Calculated properties

With r2SCAN meta-GGA, we obtain for BaNiSe2 (P4/nmm) a single-crystal elastic constant C11 of 69.8 GPa, a single-crystal elastic constant C12 of 43.9 GPa, a single-crystal elastic constant C13 of 17.8 GPa, a single-crystal elastic constant C33 of 96.3 GPa, a single-crystal elastic constant C44 of 16.7 GPa and a single-crystal elastic constant C66 of 39.7 GPa.